First-principles data

Compound; Symmetry; Functional; Formation energy [eV per atom]
NaLiH6PtO6; P3; r2SCAN+D3(BJ); -1.23